DFT results

Crystal & Space group & Theory & Result \\
\hline
Pt4SnSi & R-3m & r²SCAN & nearest neighbours (Pt–Si) 2.37 Å; nearest neighbours (Pt–Sn) 2.64 Å \\
Nb$_{4}$VMo & P$\bar{3}$m1 & r²SCAN & states at the Fermi level 1.06 per eV per atom \\
TlCaO2Cl & P21/m & r²SCAN & nearest neighbours (Tl–O) 2.04 Å; nearest neighbours (Ca–O) 2.30 Å; nearest neighbours (Tl–Cl) 2.78 Å \\
Sr$_{6}$Ca$_{2}$CoFe$_{7}$O$_{24}$ & Cmm2 & r2SCAN+U & mean Bader charge (Sr) 1.63 e; mean Bader charge (Ca) 1.65 e; mean Bader charge (Co) 1.77 e; mean Bader charge (Fe) 1.97 e; mean Bader charge (O) -1.19 e \\
CuP$_{2}$O$_{6}$ & C2/c & r²SCAN & Curie Weiss temperature -16 K \\
C$_{12}$H$_{8}$Br$_{2}$N$_{4}$Ni & Pnnm & r2SCAN+rVV10 & other spins edge below the valence band top 0.46 eV; other spins edge above the conduction band bottom 0.02 eV \\
MgHfCo$_{4}$ & F$\bar{4}$3m & r²SCAN & states at Fermi level with spin-orbit coupling 1.14 per eV per atom; cohesive energy with spin-orbit coupling 4.54 eV/atom \\
Li$_{2}$HfBr$_{6}$ & P$\bar{3}$1m & r2SCAN+rVV10 shifted to the HSE06 gap & refractive index at 589 nm (across c) 2.02; refractive index at 589 nm (along c) 2.00 \\
Na2BaMn(PO4)2 & P-3m1 & r2SCAN+U & electrons per atom (filled shells, O 2p) 5.2; band centre from the valence band top (filled shells, O 2p) -3.46 eV \\
YNi$_{4}$Sb$_{2}$ & P4$_{2}$/mnm & r²SCAN & reflectance (450 nm) 42 %; reflectance (550 nm) 49 %; reflectance (633 nm) 51 %; reflectance (650 nm) 52 % \\
Pd4Au3 & Immm & r²SCAN & states at the Fermi level per eV per atom of its element (Pd 4d) 1.25; states at the Fermi level per eV per atom of its element (Au 5d) 0.31 \\
BaCuP & I4$_{1}$md & r²SCAN & formation energy -0.8 eV/atom \\
CsTbP$_{4}$O$_{12}$ & P2$_{1}$ & r²SCAN & electrons per atom (filled shells, O 2p) 5.0; band centre from the valence band top (filled shells, O 2p) -2.75 eV \\
Ra$_{2}$Sn & Fm$\bar{3}$m & r²SCAN & mean Bader basin volume (Ra) 43.6 Å³; mean Bader basin volume (Sn) 74.1 Å³ \\
Hf2Pd3Zn & P4mm & r²SCAN & shear modulus 56.7 GPa; Young's modulus 152 GPa; Poisson ratio 0.34; density 12.2 g/cm³; hydrostatic bulk modulus 160 GPa; universal anisotropy index 1.8 \\
Pd5InGe & P4/mmm & r²SCAN & formation energy -0.5 eV/atom \\
Pb$_{4}$Ti$_{3}$TeO$_{13}$ & R3m & r²SCAN & mean Bader charge (Pb) 1.40 e; mean Bader charge (Ti) 2.37 e; mean Bader charge (Te) 3.50 e; mean Bader charge (O) -1.25 e \\
Rh$_{5}$In$_{3}$ & Cmmm & r²SCAN & volume 16 Å³/atom \\
InS & R-3m & r2SCAN+rVV10 & electron density of states mass 0.18 m_e; effective density of conduction states at 300 K 1.9e+18 per cm³; distance to the next conduction band 1.76 eV; hole mass 0.42 m_e; hole density of states mass 0.89 m_e; effective density of valence states at 300 K 2.1e+19 per cm³ \\
Sr2Ir2Sn & C2/c & r²SCAN & states at the Fermi level 0.19 per eV per atom \\
K$_{2}$F$_{3}$ & Imma & r²SCAN & mean Bader basin volume (K) 19.2 Å³; mean Bader basin volume (F) 17.2 Å³ \\
Nb$_{3}$Mo & P4/mmm & r²SCAN & field gradient Vzz (Mo) 0.33 ×10²¹ V/m²; field gradient's asymmetry (Mo) 0.00; quadrupole coupling size (Mo) 0.177 MHz; highest NQR line (Mo) 0.053 MHz \\
Ti$_{2}$Nb$_{3}$Ge$_{3}$ & Cmcm & r²SCAN & formation energy -0.6 eV/atom \\
RbKBeH$_{4}$ & Cmcm & r²SCAN & volume 17 Å³/atom \\
Sc$_{3}$Zr$_{3}$MnTe$_{2}$ & P$\bar{6}$2m & r²SCAN & electrons per atom (filled shells, Te 5s) 1.6; band centre from the Fermi level (filled shells, Te 5s) -13.07 eV; electrons per atom (filled shells, Te 5p) 4.3; band centre from the Fermi level (filled shells, Te 5p) -4.99 eV \\
Zr$_{6}$CoCu & I4/mmm & r²SCAN & width of hyperbolic range 0.00 eV; mean interband ε2 from 800 to 2500 nm 55 \\
Li2ThSnCl8 & P-1 & r2SCAN+rVV10 shifted to the HSE06 gap & refractive index at long wavelengths 1.84; electronic permittivity 3.39; refractive index at 589 nm 1.89; birefringence at long wavelengths 0.101; birefringence at 589 nm 0.117; Abbe number 24 \\
Sr$_{2}$MnTeO$_{6}$ & I4/m & r2SCAN+SOC & magnetic anisotropy constant -0.14 MJ/m³; magnetic anisotropy energy -0.11 meV per magnetic atom \\
HfTiRu & Amm2 & r²SCAN & permittivity at 633 nm (ε1) 2.9; permittivity at 633 nm (ε2) 29 \\
LaTaN$_{2}$S & P4mm & r²SCAN & electron mass (in the ab plane) 1.4 m_e; electron mass (along c) 0.21 m_e \\
NiPdCuSn & I$\bar{4}$m2 & r²SCAN & field gradient Vzz (Sn) -5.36 ×10²¹ V/m²; field gradient's asymmetry (Sn) 0.00 \\
PdAsS & Pbcn & r2SCAN+rVV10 & hole mass (along a) 0.98 m_e; hole mass (along b) 1.7 m_e; hole mass (along c) 3.1 m_e \\